{"compound": "Cd5Zn2S6Se", "space_group": "R3m, #160", "system": "neutral interstitial selenium (Se_i), 42-atom cell, μi = μi(pure element)", "method": "hybrid DFT (HSE06)", "formation energy [eV]": 2.04}
{"compound": "FePtNi", "space_group": "P4mm, #99", "system": "neutral platinum-on-iron antisite (PtFe) (14-fold site), 24-atom cell, μi = μi(pure element)", "method": "SevenNet-l3i5 (machine-learned potential)", "formation energy [eV]": 0.84}
{"compound": "NaAg2PS4", "space_group": "I-42m, #121", "system": "neutral silver-on-phosphorus antisite (AgP), 32-atom cell, μi = μi(pure element)", "method": "hybrid DFT (HSE06)", "remark": "doubtful: it includes the strain energy of another functional's geometry", "formation energy [eV]": 5.96}
{"compound": "Nb4Ir3Rh", "space_group": "Pmmm, #47", "system": "neutral iridium vacancy (VIr) (next to 4 Ir and 8 Nb), 32-atom cell, μi = μi(pure element)", "method": "hybrid DFT (HSE06)", "remark": "doubtful: it includes the strain energy of another functional's geometry", "formation energy [eV]": 3.65}
{"compound": "ScHfN", "space_group": "P3m1, #156", "system": "neutral scandium vacancy (VSc), 27-atom cell, μi = μi(pure element)", "method": "DFT (PBEsol)", "formation energy [eV]": 3.57}
{"compound": "K2AgCoH6", "space_group": "P-3m1, #164", "system": "neutral silver-on-potassium antisite (AgK), 30-atom cell, μi = μi(pure element)", "method": "DFT (PBEsol)", "formation energy [eV]": 1.96}
{"compound": "BaMnZnF6", "space_group": "P312, #149", "system": "neutral fluorine vacancy (VF), 27-atom cell, μi = μi(pure element)", "method": "hybrid DFT (HSE06)", "remark": "doubtful: it includes the strain energy of another functional's geometry", "formation energy [eV]": 5.67}
{"compound": "Nb2WCo9", "space_group": "P4/mmm, #123", "system": "neutral tungsten vacancy (VW), 48-atom cell, μi = μi(pure element)", "method": "hybrid DFT (HSE06)", "remark": "doubtful: it includes the strain energy of another functional's geometry", "formation energy [eV]": 2.80}